When an ordered monolayer of the alkyne C8H6 (Si-H* + R-C≡CH → Si-CH=CHR*, R = phenyl) on (110)-oriented silicon passivated with one hydrogen atom on each topmost atom (4.79 molecules per nm², 2 per cell) is calculated with rev-vdW-DF2, the mean molecule–substrate bond count is 1 per molecule and the mean molecule–substrate carbon–silicon bond distance is 1.87 Å.